melt-quenched amorphous La₂O₃–TiO₂–Y₂O₃ (61.7 mol% La₂O₃, 26.1 mol% TiO₂, 12.2 mol% Y₂O₃) was studied in r2SCAN+rVV10 (remark: a learned potential made the glass), where its electronic dielectric constant ε_el equals 4.28 and its static dielectric constant ε_0 equals 24.9.
melt-quenched amorphous ZrO₂-TiO₂ (molar ratio 70:30) was studied in r2SCAN+rVV10 (remark: a learned potential made the glass), where its electronic dielectric constant ε_el equals 5.04 and its static dielectric constant ε_0 equals 26.3.
Within r2SCAN+rVV10, melt-quenched amorphous HfO₂–La₂O₃–TiO₂ (62.6 mol% HfO₂, 22.7 mol% La₂O₃, 14.7 mol% TiO₂) (remark: a learned potential made the glass) is found to have an electronic dielectric constant ε_el of 4.31 and a static dielectric constant ε_0 of 22.8.
Within r2SCAN+rVV10, melt-quenched amorphous TiO₂–PbO (59 mol% TiO₂, 41 mol% PbO) (remark: a learned potential made the glass) is found to have an electronic dielectric constant ε_el of 5.23 and a static dielectric constant ε_0 of 29.4.
Within r2SCAN+rVV10, melt-quenched amorphous Zr₀.₅₃Hf₀.₃₂Si₀.₁₅O₁.₀₄N₀.₆₄ (remark: a learned potential made the glass) is found to have an electronic dielectric constant ε_el of 5.52 and a static dielectric constant ε_0 of 23.1.
Within r2SCAN+rVV10, amorphous As38In12Te50 (remark: a learned potential made the glass) is found to have an electronic dielectric constant ε_el of 15.3 and a static dielectric constant ε_0 of 25.1.
amorphous Si58Y37Al5 oxynitride with 44% N was studied in r2SCAN+rVV10 (remark: a learned potential made the glass), where its electronic dielectric constant ε_el equals 3.77 and its static dielectric constant ε_0 equals 13.0.
amorphous In40Ga32Zn28 oxide was studied in r2SCAN+rVV10 (remark: a learned potential made the glass), where its electronic dielectric constant ε_el equals 4.17 and its static dielectric constant ε_0 equals 14.1.
amorphous Ge20Sb20Si14Te46 was studied in r2SCAN+rVV10 (remark: a learned potential made the glass), where its electronic dielectric constant ε_el equals 16.0 and its static dielectric constant ε_0 equals 25.8.
amorphous Si50Ca27Al23 oxide was studied in r2SCAN+rVV10 (remark: a learned potential made the glass), where its electronic dielectric constant ε_el equals 2.51 and its static dielectric constant ε_0 equals 7.13.
melt-quenched amorphous Hf₀.₆₇Si₀.₂₈Al₀.₀₅O₀.₇₉N₀.₇₉ was studied in r2SCAN+rVV10 (remark: a learned potential made the glass), where its electronic dielectric constant ε_el equals 5.02 and its static dielectric constant ε_0 equals 17.7.
melt-quenched amorphous Al₂O₃–BaO–HfO₂ (52.7 mol% Al₂O₃, 26 mol% BaO, 21.4 mol% HfO₂) was studied in r2SCAN+rVV10 (remark: a learned potential made the glass), where its electronic dielectric constant ε_el equals 2.98 and its static dielectric constant ε_0 equals 10.3.